Simulation summary

r2SCAN on HSE06 geometries gives a magnesium-for-gallium substitution complexed with a magnesium-for-gallium substitution in monoclinic gallium sesquioxide (charge 0, spin 1, on the Ga site with 4 O at a mean 1.84 Å and the Ga site with 6 O at a mean 2.00 Å, about C1 symmetry, nucleus: O with 3 Ga at 1.86 to 2.00 Å, 2.48 Å from the atom with the most spin) a C_Q(¹⁷O) of 2.39 MHz and a local spin population from Voronoi analysis of 0.178 electrons.